First-principles data

CaRu4Sn6 (space group I-42m) by r2SCAN → DOS at the Fermi level (SOC included) 0.57 per eV per atom
La5Sn4 (space group Pnma) by r2SCAN → DOS at the Fermi level (SOC included) 0.33 per eV per atom
Ca2SbSe (space group C2/m) by r²SCAN+rVV10 → DOS at the Fermi level (SOC included) 0.29 per eV per atom
Au6Ca2Ga (space group P-3m1) by r2SCAN → DOS at the Fermi level (SOC included) 0.37 per eV per atom
Pt2Sn3Sr3 (space group C2/m) by r2SCAN → DOS at the Fermi level (SOC included) 0.49 per eV per atom
Al4Au3Sr (space group P4/mmm) by r2SCAN → DOS at the Fermi level (SOC included) 0.35 per eV per atom
CaIr8La3 (space group R3m) by r2SCAN → DOS at the Fermi level (SOC included) 0.70 per eV per atom, cohesive energy with SOC 6.11 eV/atom
Pt3Cu5 (space group C2/m) by r2SCAN → DOS at the Fermi level (SOC included) 0.53 per eV per atom, cohesive energy with SOC 4.51 eV/atom